Q: What does r2SCAN+rVV10 give for a top Y atom (originally bonded to 8 F) on YF3(010) slab (surface unit cell of 1.66 nm²)?
A: The Bader charge of the Y atom is 2.43 e and the shortest surface bond of the Y atom is 2.22 angstrom.

Task: estimate the r2SCAN+rVV10 result for Y on In's site in zinc-blende InAs (space group F-43m).
Answer: yttrium Bader net charge at a total defect charge of 0 1.81 e

Task: estimate the DFT (r2SCAN) result for Y incorporated on the Hf sublattice in HfO2 (space group #137).
Answer: yttrium Bader net charge at a total defect charge of -1 2.25 e

Task: estimate the r2SCAN+rVV10 result for Y incorporated on the As sublattice in monoclinic As2Se3 (4e Wyckoff site, 3 Se neighbours, mean distance 2.42 Å).
Answer: yttrium Bader net charge at a total defect charge of +2 1.94 e and yttrium Bader net charge at a total defect charge of 0 1.92 e

Q: What does r2SCAN+rVV10 give for a top Y atom (originally bonded to 3 O and 3 F) carrying 3 hfac (the surface has 3 F fewer) on Y2O3(111) (bixbyite, Ia-3, fluorinated surface, 3.1 F/nm²) (surface unit cell of 1.94 nm²) (remark: a state may be metastable)?
A: The Bader charge of the Y atom is 2.19 e, the summed ligand Bader charge is -2.75 e, the Δz of the Y atom (positive outward) is 0.23 angstrom, the shortest surface bond of the Y atom is 2.13 angstrom and the number of bonds anchoring the yttrium atom to the surface that remain is 3.